Within DD-PBE0 on HSE06 geometries, the F–vacancy complex (FO–VSi) in sinoite (Si2N2O) (charge -2, spin 1/2, about C1 symmetry, nucleus: N with 2 Si at 1.62 Å, 3.11 Å from the atom with the most spin) (remark: the sign means little, as η is near 1) is found to have a C_Q(¹⁴N) of -0.98 MHz.
The Al–vacancy complex (AlSi–VN) in β-Si3N4 (charge +1, spin 1/2, on the N site with 3 Si at a mean 1.73 Å, about Cs symmetry, nucleus: N with 3 Si at 1.69 to 1.77 Å, 1.69 Å from the atom with the most spin) was studied in r2SCAN on HSE06 geometries (remark: this charge is never the stable one), where its C_Q(¹⁴N) equals -1.99 MHz and its net unpaired spin inside the atomic Voronoi polyhedron equals 0.046 electrons.
Within r2SCAN on HSE06 geometries, the H–N complex (H_i–N_i) in wurtzite AlN (charge +1, spin 1/2, about C1 symmetry, nucleus: N with 1 H at 1.03 Å, 1 N at 1.34 Å and 2 Al at 1.90 to 1.93 Å, part of the defect, 1.34 Å from the atom with the most spin) is found to have a C_Q(¹⁴N) of 3.50 MHz and a net unpaired spin inside the atomic Voronoi polyhedron of 0.169 electrons.
The vacancy–H complex (V_Ga–H_i) in hexagonal GaN (charge -1, spin 1/2, about C1 symmetry, nucleus: N with 4 Ga at 1.95 to 1.96 Å, 2.98 Å from the atom with the most spin, the higher in isotropic coupling's size of 2 such) was studied in r2SCAN on HSE06 geometries, where its C_Q(¹⁴N) equals 0.09 MHz and its net unpaired spin inside the atomic Voronoi polyhedron equals 0.043 electrons.